Computed values

We ran LAK on r2SCAN geometries on a Ga atom (bonded to 6 O; 3.98 Å from the defect) at interstitial H (charge -1; as H on metal; nearest metals Ga at 1.6 Å, Ga at 1.7 Å, Ga at 2.5 Å, Ga at 2.6 Å and Ga at 3.2 Å) in amorphous Ga2O3 (remark: such values missed their lab check; a learned potential made the glass; usually not the lowest form at this charge; the sign means little, as η is near 1) and found that its NQCC C_Q for Ga-71 is -9.8 MHz.

We ran r2SCAN with semicore states on a Ga atom (bonded to 4 O at 1.84 to 1.88 Å) in amorphous InGaZnO4 of low density (5.53 g/cm³) (defect-free, quenched sample 3) (remark: such values missed their lab check; a learned potential made the glass) and found that its NQCC C_Q for Ga-71 is 13.2 MHz.